* LaYTaNbO8 (space group P2): r2SCAN effective mass of electrons 3.00 m_e
* TaNS (space group P21/c): PBEsol atomic volume 13.3 Å3/atom
* K2MnF4 (space group I4/mmm), -0.75% uniaxial strain along [110]: PBEsol mean strain normal to the load axis 0.254 %
* AlGa5Sb6 (space group Pm): PBEsol E_f -0.12 eV atom⁻¹
* PdNa2C2 (space group P-3m1): PET-OMat-S+D3(BJ) (machine-learned potential) atomic volume 17.6 Å3/atom
* InScY2N4 (space group C2/m): PET-MAD-S 1.6 (machine-learned potential) atomic volume 13.3 Å3/atom
* NaGe2N3 (space group Cmc21), -0.75% uniaxial strain along [010]: PBE E(ε) − E(0) 0.419 meV atom⁻¹, uniaxial stress (tension positive) -1.461 GPa
* ScCoH2 (space group Pmmm): PBEsol net spin moment 0.06 μ_B/atom